Calculated properties

compound, space group, system, functional, "r_min(N–Ge), charge state q = 0 [angstrom]", displacement of N from the lattice site in charge state 0 [angstrom], "r_min(N–Ge), charge state q = -1 [angstrom]", displacement of N from the lattice site in charge state -1 [angstrom]
Ge4SeS3, "P-1, no. 2", "point defect N_S, ordered compound, not a random alloy, Wyckoff site 2i, 3 × Ge at d_avg = 2.44 Å", DFT-HSE06, 1.87, 0.45, 1.92, 0.42